Computed values

Within transition-state theory on r2SCAN+rVV10, the reaction [C6H5O3P]H* + HfCl4 → [C6H5O3P]HfCl3* + HCl at a full inhibitor layer of phenylphosphonic acid (bound by PhPO3H2 + OH* → PC6H6O3* + H2O; 3.4 per nm²), less one molecule per cell, on amorphous SiO2 with 4.1 OH per nm² (1.45 nm² cell, gas at 10 Pa) (remark: not checked against measurements; from a constrained structure, not a true saddle; one patch of a glass that a learned potential made; the constraint may raise the top; the products lie above the transition state; the slab has a lower form; with estimated vibrations) is found to have a log₁₀ of the net reaction rate per surface site (s⁻¹) at 150 °C, side reactions ignored of 4.2, a log₁₀ of the net reaction rate per surface site (s⁻¹) at 250 °C, side reactions ignored of 4.1 and a log₁₀ of the net reaction rate per surface site (s⁻¹) at 350 °C, side reactions ignored of 4.1.
Within rev-vdW-DF2//r2SCAN+rVV10, the reaction Al(iBu)3 → C12H26Al* + H* (by C-H scission; Al(iBu)3 = triisobutylaluminium) at a full inhibitor layer of butanethiol (bound by BuSH → C4H9S* + ½ H2; 6.1 per nm²), less one molecule per cell, on bare W(110) (1.48 nm² cell) (remark: not checked against measurements; an unconfirmed saddle; the reference layer relaxed to a lower form) is found to have a transition-state energy relative to the separated reactants of 0.67 eV, a surface reaction barrier starting from the adsorbed state of 1.32 eV and a TS energy on the inhibited surface relative to that on the uninhibited surface, each at its best site of 2.86 eV.
The reaction Mo(PhEt)2 → Mo(PhEt)* + PhEt (Mo(PhEt)2 = bis(ethylbenzene)molybdenum) on bare amorphous HfO2 (1.19 nm² cell) was studied in optB88-vdW//r2SCAN+rVV10 (remark: r2SCAN+rVV10 missed its lab check on barriers; a higher saddle may lie on the way; a lower path may exist; an unconfirmed saddle; one patch of a glass that a learned potential made), where its transition-state energy relative to the separated reactants equals 0.06 eV.
The reaction HfCp2Me2 → C12H15Hf* + H* (by C-H scission; HfCp2Me2 = bis(cyclopentadienyl)dimethylhafnium) at a full inhibitor layer of bis(dimethylamino)dimethylsilane (bound by SiMe2(NMe2)2 → SiC6H17N2* + ½ H2; 1.9 per nm²) on bare (0001) face of ruthenium (cell footprint 1.57 nm²) was studied in r2SCAN+rVV10 (remark: not checked against measurements; an unconfirmed saddle; the inhibitors move aside, over an unknown barrier), where its transition-state energy relative to the separated reactants equals 0.68 eV, its surface reaction barrier starting from the adsorbed state equals 1.36 eV and its TS energy on the inhibited surface relative to that on the uninhibited surface, each at its best site equals 2.06 eV.
Within transition-state theory on r2SCAN+rVV10, the reaction [C4H9S]* + TiI4 → I* + [C4H9S]TiI3* at a full inhibitor layer of butanethiol (bound by BuSH → C4H9S* + ½ H2; 5.6 per nm²), less one molecule per cell, on TiN(100) (clean surface) (surface cell area 1.78 nm², p = 10 Pa) (remark: not checked against measurements; from a constrained structure, not a true saddle; in the adsorbed product the ligand only bridges to the surface; other bonds change too; the product can fall back, so it assumes a further step that takes 1 s; the reference layer relaxed to a lower form; the top is only an upper limit; the top may be a constrained point on the way into the layer; the top of the way in, as none of the reaction's own was located; with estimated vibrations) is found to have a log₁₀ of the net reaction rate per surface site (s⁻¹) at 250 °C, side reactions ignored of -19.9, a log₁₀ of the net reaction rate per surface site (s⁻¹) at 400 °C, side reactions ignored of -18.5 and a log₁₀ of the net reaction rate per surface site (s⁻¹) at 550 °C, side reactions ignored of -17.6.